* hexagonal Ti2IrPdAl2 (P-6m2): r2SCAN meta-GGA bulk resistivity times mean free path along the axis where the product is largest 15.5 ×10⁻¹⁶ Ω m²
* Cr3FeRh4 (I4/mmm): r2SCAN meta-GGA bulk resistivity times mean free path along the axis where the product is largest 16.4 ×10⁻¹⁶ Ω m²